DFT results

near-interface O vacancy with 2 N substituted for 2 O beside it, for amorphous HfO2 on amorphous In2O3, 5.4 angstroms inside the HfO2 (amorphous) from interface 1 | HISS (remark: one site in one model; a nearby site is lower; a lower state of another sort isn't counted; a lower structure may be missing; involves a charge at which two N have bonded as N2 or its anion; the defect moves or rebonds away from this site; an unsure charge correction; not checked against measurements) | passivation reaction energy (negative if exothermic) exchanging atoms with N2 molecules and O2 molecules (Fermi level at mid-gap of amorphous In2O3): 2.18 eV